First-principles data

According to r²SCAN ΔSCF on r²SCAN+rVV10 geometries, a Br atom (bonded to Hf, and to 2 Cu of the surface; one of 2 alike) of intact adsorbed HfBr4 on bare Cu(111) (coverage 1.14 per nm²) (remark: not checked against measurements) has a core-level Br 3d5/2 binding-energy shift (relative to Br bonded to Hf in gaseous HfBr4, after adding the adsorbate-free surface's work function) of -2.29 eV, an initial-state part of the Br 3d5/2 shift (relative to Br bonded to Hf in gaseous HfBr4, after adding the adsorbate-free surface's work function) of 0.18 eV and a final-state (screening) part of the Br 3d5/2 shift (relative to Br bonded to Hf in gaseous HfBr4, after adding the adsorbate-free surface's work function) of -2.47 eV. According to PBEsol ΔSCF on r²SCAN+rVV10 geometries, a Br atom (in Br2Si; bonded to Si, and to Ru of the surface) of reacted SiBr4 (split into Br2Si (on O and Ru) and 2 × Br (on Ru)) on (2×2)-O/Ru(0001) (0.25 ML, hcp hollow) (coverage 0.99 × 10¹⁴ cm⁻²) (remark: not checked against measurements; other products may be lower) has a core-level Br 3d5/2 binding-energy shift (relative to Br bonded to Si in gaseous SiBr4, after adding the adsorbate-free surface's work function) of -2.24 eV. According to PBEsol ΔSCF on r²SCAN+rVV10 geometries, a Br atom (bonded to Si of the surface; one of 2 alike) of reacted Br2 (split into 2 × Br (on Si)) on bare Si(100), with buckled dimers (p(2×2)) (coverage 0.85 per nm²) (remark: not checked against measurements; other products may be lower) has a core-level Br 3d5/2 binding-energy shift (relative to Br bonded to Br in gaseous Br2) of -3.37 eV.